{"formula": "ordered Ta0.75Nb0.25Fe3", "sg": "No. 229", "xc": "OFR2", "remark": "doubtful: it includes the strain energy of another functional's geometry", "mixing energy relative to NbFe3 and TaFe3 in the Pm-3m structure [meV per atom]": -0.038}